First-principles data

Crystal	Space group	Case	Theory	Remark	Result
HZO	Pc	Ta at the Hf position neighboring C at the O position, polar orthorhombic phase, Hf and Zr in alternate (001) planes, charge 0, spin 1/2, on the O site with 2 Hf and 1 Zr at a mean 2.11 Å, about C1 symmetry, nucleus: Zr with 6 O at 2.04 to 2.30 Å and 1 C at 2.26 Å, 2.26 Å from the atom with the most spin	DD-PBE0 on HSE06 geometries	this charge is never the stable one	net spin within the atom's Voronoi cell 0.007 electrons
4H-silicon carbide	-	Ir at the Si position, 4H polytype, charge -2, spin 3/2, on the hexagonal site of Si, about C3v symmetry, nucleus: Ir with 4 C at 2.06 to 2.08 Å, part of the defect and with the most spin	DFT-HSE06	-	net spin within the atom's Voronoi cell 1.290 electrons; atomic s spin population ρ$_{s}$ (PAW sphere) 0.064 electrons; p contribution to the site's PAW-sphere spin magnetisation 0.059 electrons; integrated d spin density inside the atomic PAW sphere 0.916 electrons